Simulation summary

pristine GaN(10-10), surface Ga atom (bonded to 3 N, and to Cl of the adsorbate; 0.1 Å below the adsorbate-free surface's top heavy atom; one of 2 alike) beside reacted Si2Cl6 (split into Cl4Si2 (on Ga and N) and 2 × Cl (on Ga)), adsorbed at a surface density of 1.01 × 10¹⁴ per cm² by r²SCAN+rVV10 (remark: other products may be lower) → shortest bond length Ga-N 1.88 Å, longest bond length Ga-N 1.99 Å, bond length Ga-Cl (to the adsorbate) 2.53 Å